| compound | case | method | remark | bond dissociation energy at 0 K [eV] |
|---|---|---|---|---|
| loss of NH2 from SnCl(NH2)2 to give SnCl(NH2) in the gas phase | - | r2SCAN-D4//ωB97X-D3(BJ) | not checked against measurements | 1.23 |
| gas-phase dissociation BMe2(AsH3) → BMe2 + AsH3 | - | CCSD(T)//ωB97X-D3(BJ) | not checked against measurements; the neutral has a lower form | 0.46 |
| loss of NH3 from SiF2(NH3) to give SiF2 in the gas phase | - | r2SCAN-D4//ωB97X-D3(BJ) | not checked against measurements | 0.73 |
| gas-phase dissociation GeF4(py) → GeF4 + pyridine | py: pyridine | PBE0-D3(BJ)//ωB97X-D3(BJ) | not checked against measurements | 0.80 |
| the gas-phase dissociation NbCl5(PH3) → NbCl5 + PH3 | - | B2GP-PLYP-D3(BJ)//ωB97X-D3(BJ) | not checked against measurements | 0.70 |
| splitting of a free ZrH4 molecule into neutral ZrH3 and H fragments | - | PBE0-D3(BJ)//ωB97X-D3(BJ) | not checked against measurements | 2.94 |
| dissociation of gaseous C2F2 into two CF fragments | parent molecule: difluoroacetylene | ωB97M-V//ωB97X-D3(BJ) | not checked against measurements | 4.87 |
| gas-phase dissociation LaCl2(NMe2) → LaCl2 + NMe2 | - | B2GP-PLYP-D3(BJ)//ωB97X-D3(BJ) | not checked against measurements | 3.72 |